First-principles data

r2SCAN+U gives Ni2AlO2(BO3) (Pbam) an energy of formation of -2.27 eV per atom. Meep, on r2SCAN with the gap of HSE06 predicts that sodium tin fluoride (NaSnF5) (C2/c) has a wire-grid extinction ratio at 193 nm of 0.0 dB and a wire-grid transmittance at 193 nm of 97 %. HSE predicts that strontium cobalt iridium oxide (Sr3CoIrO6) (R-3c) has a calculated band gap of 1.70 eV. r2SCAN+rVV10 predicts that Cu2ZnGeTeS3 (P1) has a calculated band gap of 0.75 eV.